Computed values

MgLa3Y2 (space group No. 123)
functional: BLYP
electronic density of states near the Fermi level (within about 0.2 eV): 1.378 states/eV per atom

(0001) Pd2SnSe3 surface (space group No. 164), 5.0 Å film
functional: r²SCAN+SOC
electronic density of states near the Fermi level (within about 0.2 eV): 0.607 states/eV per atom